{"compound": "otherwise clean germanium (001)-(2×1) surface", "system": "reaction H* + H* → H2(g) (recombinative desorption) at facing atoms of two dimer rows (Ge-H and Ge-H), A = 2.56 nm² per surface cell", "method": "r2SCAN+rVV10", "R(H-H) in the transition-state geometry, new bond [Å]": 1.16, "TS bond length of the shorter of the two Ge–H bonds that are cleaved [Å]": 1.83, "TS bond length of the longer of the two Ge–H bonds that are cleaved [Å]": 1.83, "lower bound on the imaginary mode frequency at the first-order saddle point [cm⁻¹]": 1320}
{"compound": "otherwise clean AlAs(110)", "system": "reaction H* + H* → H2(g) (recombinative desorption) at two top atoms that face each other across a trough (Al-H and As-H), in-plane supercell area of 1.36 nm²", "method": "r2SCAN+rVV10", "hydrogen-hydrogen distance at the transition state for the bond the reaction forms [Å]": 1.25, "TS bond length of the scissile Al-H bond [Å]": 1.75, "TS bond length of the scissile As-H bond [Å]": 1.72, "saddle-point imaginary-mode frequency (lower bound) [cm⁻¹]": 1028}